rev-vdW-DF2 gives the reaction Ni(tmeda)(CH3)Cl* → Ni(tmeda)Cl* + CH3* on Al/Ni-terminated NiAl(110) (tmeda: tetramethylethylenediamine) (remark: the saddle has no imaginary mode on a rigid slab) a breaking Ni-C bond distance at the TS of 2.25 Å, a transition-state net Bader charge of the adsorbate of -1.49 e and a ZPE difference between transition state and initial state of -0.07 eV.
rev-vdW-DF2 predicts that the reaction Ni(CO)4* → Ni(CO)3* + CO* on Si-terminated NiSi2(111) has a breaking Ni-C bond distance at the TS of 2.29 Å, a magnitude of the TS imaginary frequency with the slab atoms held fixed of 108 cm^-1, a transition-state net Bader charge of the adsorbate of -1.05 e and a ZPE difference between transition state and initial state of -0.05 eV.
rev-vdW-DF2 predicts that the reaction Ni(cyclo[C(CHCH3)CHCHCHCH])(EtCp)* → Ni(EtCp)* + cyclo[C(CHCH3)CHCHCHCH]* on Ni/Si-terminated NiSi(111) (remark: the barrier may be far too high, as the path may not begin at the reactant's lowest pose) has a breaking Ni-C bond distance at the TS of 2.87 Å, a magnitude of the TS imaginary frequency with the slab atoms held fixed of 62 cm^-1, a transition-state net Bader charge of the adsorbate of -1.77 e and a ZPE difference between transition state and initial state of -0.02 eV.
rev-vdW-DF2 gives decomposition of surface-bound Ni(cyclo-C(CHCH₃)CHCHCHCH) to adsorbed Ni and adsorbed cyclo-C(CHCH₃)CHCHCHCH on nickel (111) a breaking Ni-C bond distance at the TS of 2.59 Å, a magnitude of the TS imaginary frequency with the slab atoms held fixed of 62 cm^-1, a transition-state net Bader charge of the adsorbate of -0.35 e and a ZPE difference between transition state and initial state of 0.00 eV.
rev-vdW-DF2 gives the reaction Ni(CH2CHCH2)* + H* → Ni* + CH3CHCH2* on Ni-terminated δ-Ni2Si(100) (axes b < a < c) (remark: the saddle is only one stage's, and another may be higher; DFT didn't follow the whole path) a breaking Ni-C bond distance at the TS of 2.01 Å, a TS C···H distance (bond formation) of 1.52 Å, a magnitude of the TS imaginary frequency with the slab atoms held fixed of 703 cm^-1, a transition-state net Bader charge of the adsorbate of -0.29 e and a ZPE difference between transition state and initial state of -0.02 eV.